{"formula": "Al₄TeSe₂S", "sg": "P3m1", "xc": "r2SCAN+D3(BJ)", "remark": "doubtful: it includes the strain energy of another functional's geometry", "formation energy per atom [eV per atom]": -0.73}